Simulation summary

Compound, Space group, System, lab value, Theory, Remark, Result
wurtzite gallium arsenide, -, -, GaAs (F-43m): hole mass 0.5 m_e (averaged), LDA, -, hole effective mass (harmonic mean over directions) 0.090 m0; 50th-percentile optical transition energy 3.666 eV
V3Rh2, "C2/c, No. 15", -, -, HSE06, -, volume 13 Å3/atom
ordered As2S1.5Te1.5, -, "2D slab, isotropic in-plane strain of +1.5%", -, PBEsol, doubtful, electron affinity 5.2 eV
Y2Pt5P2, "P4/mmm, No. 123", -, -, TM, doubtful: it includes the strain energy of another functional's geometry, formation enthalpy -1.0 eV/atom